{"formula": "C₆H₁₀INO₂", "sg": "P-1", "xc": "rVV10", "remark": "doubtful: the cell isn't fully relaxed", "ΔHf [eV atom⁻¹]": -0.37}
{"formula": "PtV₈", "sg": "I4/mmm", "xc": "r2SCAN+rVV10", "ΔHf [eV atom⁻¹]": -0.23}
{"formula": "TaZrS₂Te₂", "sg": "P3m1", "xc": "DFT (LDA)", "remark": "doubtful: it includes the strain energy of another functional's geometry", "ΔHf [eV atom⁻¹]": -0.98}
{"formula": "Ga₂RhO₆", "sg": "Pnnm", "xc": "DFT (r2SCAN)", "ΔHf [eV atom⁻¹]": -1.29}
{"formula": "AlYSc₂N₄", "sg": "Cm", "xc": "DFT (PBEsol)", "ΔHf [eV atom⁻¹]": -1.72}
{"formula": "Mg3NbIr4", "sg": "I4/mmm", "xc": "r2SCAN+SOC", "ΔHf [eV atom⁻¹]": -0.52}
{"formula": "PbBa₄Br₁₀", "sg": "I4/m", "xc": "DFT (LDA)", "remark": "doubtful: it includes the strain energy of another functional's geometry", "ΔHf [eV atom⁻¹]": -2.25}
{"formula": "YSc2O3", "sg": "P-3m1", "xc": "DFT (PBEsol)", "ΔHf [eV atom⁻¹]": -3.03}
{"formula": "Ga₄Au₄Se₇Te", "sg": "P3m1", "xc": "HSE06+D3(BJ)", "remark": "doubtful: it includes the strain energy of another functional's geometry", "ΔHf [eV atom⁻¹]": 0.00}
{"formula": "PbPt₂SrGe", "sg": "P4/nmm", "xc": "PET-OMAD-S (machine-learned potential)", "ΔHf [eV atom⁻¹]": -0.66}
{"formula": "PbGe₅Se₈", "sg": "C2/m", "xc": "r2SCAN+rVV10", "ΔHf [eV atom⁻¹]": -0.21}
{"formula": "Cd₂Ag₂ScLaAs₄", "sg": "P3m1", "xc": "SCAN", "remark": "doubtful: it includes the strain energy of another functional's geometry", "ΔHf [eV atom⁻¹]": -0.67}
{"formula": "SnSc₂MgN₄", "sg": "Pmm2", "xc": "DFT (r2SCAN)", "ΔHf [eV atom⁻¹]": -1.21}
{"formula": "NiMn₅", "sg": "Pmmm", "xc": "RPA@r2SCAN", "ΔHf [eV atom⁻¹]": 0.13}
{"formula": "Cu₇InO₄", "sg": "C2/m", "xc": "rSCAN", "remark": "doubtful: it includes the strain energy of another functional's geometry", "ΔHf [eV atom⁻¹]": -0.51}
{"formula": "HfK₂Cs₂Se₄", "sg": "C222", "xc": "DFT (LDA)", "ΔHf [eV atom⁻¹]": -1.31}
{"formula": "monoclinic AgSbS₂", "sg": "C2/c", "case": "starting from the monoclinic Cc structure", "xc": "DFT (LDA)", "ΔHf [eV atom⁻¹]": -0.26, "expt.": "AgSbS2 (phase not stated): formation enthalpy -103 kJ/mol (298 K, EMF)"}
{"formula": "PbGaNi₂Fe₄", "sg": "P-4m2", "xc": "MS-B86bl", "remark": "doubtful: it includes the strain energy of another functional's geometry", "ΔHf [eV atom⁻¹]": 0.03}
{"formula": "GdBaO₆I", "sg": "P312", "xc": "DFT (PBEsol)", "ΔHf [eV atom⁻¹]": -2.03}
{"formula": "Ge2SnSeTe2", "sg": "Immm", "xc": "DFT (PBEsol)", "ΔHf [eV atom⁻¹]": -0.19}
{"formula": "Hg2NI", "sg": "P63/mmc", "xc": "DFT (LDA)", "remark": "doubtful: it includes the strain energy of another functional's geometry", "ΔHf [eV atom⁻¹]": 0.07}
{"formula": "AlCr₅", "sg": "C2/m", "xc": "DFT (PBEsol)", "ΔHf [eV atom⁻¹]": -0.03}
{"formula": "SnPb₇Te₈", "sg": "Fm-3m", "xc": "SOGGA", "ΔHf [eV atom⁻¹]": -0.34}
{"formula": "AuCaO₂", "sg": "Cmmm", "xc": "GAM", "ΔHf [eV atom⁻¹]": -1.22}